| compound | space group | theory | result | measured |
|---|---|---|---|---|
| BeMgO4Si | Pnma, #62 | r²SCAN | theoretical density 3.51 g/cm3; energy above the convex hull of competing phases 94 meV/atom; cohesive energy per atom 6.01 eV atom⁻¹ | - |
| CdHg2MgTe4 | I-42m, #121 | r2SCAN+rVV10 | theoretical density 6.34 g/cm3; energy above the convex hull of competing phases 11 meV/atom; cohesive energy per atom 2.29 eV atom⁻¹ | - |
| TaS | P-6m2 | r²SCAN | theoretical density 11.53 g/cm3; energy above the convex hull of competing phases 256 meV/atom; cohesive energy per atom 6.20 eV atom⁻¹; DOS(EF) 0.58 per eV per atom | TaS (phase not stated): density = 9.2 g/cm³ |
| Ag4Li2Te3 | P-3m1, #164 | r2SCAN+rVV10 | theoretical density 6.40 g/cm3; energy above the convex hull of competing phases 41 meV/atom; cohesive energy per atom 3.01 eV atom⁻¹ | - |
| SiC2 | R-3m | r²SCAN | theoretical density 1.62 g/cm3; energy above the convex hull of competing phases 926 meV/atom; cohesive energy per atom 5.91 eV atom⁻¹ | - |
| GeO6TeZn | P321, #150 | r²SCAN | theoretical density 6.49 g/cm3; energy above the convex hull of competing phases 57 meV/atom; cohesive energy per atom 4.11 eV atom⁻¹ | - |
| ScZr2B4C | P63/mmc | r²SCAN | theoretical density 5.36 g/cm3; energy above the convex hull of competing phases 35 meV/atom; cohesive energy per atom 6.93 eV atom⁻¹; DOS(EF) 0.19 per eV per atom | - |
| trimanganese tetraoxide | I41/amd, #141 | r2SCAN+U | theoretical density 4.80 g/cm3; energy above the convex hull of competing phases -57 meV/atom | density = 4.84 g/cm³ (hausmannite, given as specific gravity) |